Calculated properties

[hybrid DFT (HSE06)] orthorhombic Rb₃NbS₂Te₂ in Fmm2: density ρ = 3.491 g/cm3, average nearest-neighbor distance = 2.768 angstrom, a-axis lattice constant = 11.28 angstrom, b-axis length = 12.68 angstrom, c-axis lattice parameter = 8.889 angstrom, average distance from S to the nearest atom = 2.233 angstrom
[PET-OMat-S (machine-learned potential)] rhombohedral In₃Ga₂N₅ in R3m: polycrystalline shear modulus in the Voigt-Reuss-Hill approximation = 66.81 GPa, VRH Young's modulus = 171.5 GPa, C11 = 232.9 GPa, C12 = 82.81 GPa, C13 = 70.40 GPa, C33 = 277.8 GPa
[hybrid DFT (HSE06)] MgPtIn, (110) film, about 11 Å thick, with Pb for the outermost In: calculated band gap = 0.0 eV
[N12] orthorhombic LuPd₂Si in Pnma: electronic DOS in a window of about ±0.4 eV centered on the Fermi energy = 0.385 states/eV per atom
[HLE16] beta-magnesium molybdate in C2/m, Ge(O) defect (site 2 of 5), 1-in-32 replacement: net spin magnetization integrated over the cell = 2 μ_B, largest atomic spin magnetic moment = 0.969 μ_B
[v2-sregTM] orthorhombic HfWSi in Pnma, Nb(Hf) defect, 1-in-8 replacement: electronic DOS in a window of about ±0.4 eV centered on the Fermi energy = 0.433 states/eV per atom
[rVV10] monoclinic YInI₆ in C2, two-dimensional structure, layer count 2: E_vac − E_VBM = 6.4 eV
[DFT (r2SCAN)] PdAu17In9 in I4mm: a-axis lattice constant = 11.08 angstrom, c-axis lattice parameter = 8.445 angstrom